DFT results

## Pb$_{3}$Pd$_{2}$Tl (0 0 1) (space group Fmm2)
RPA, on RPBE's structures results
OH adsorption energy (RPA): 0.45 eV
E$_{ads}$(O) from the RPA: 1.16 eV
RPA relative adsorption energy E$_{ad}$(O) − E$_{ad}$(OH): 0.72 eV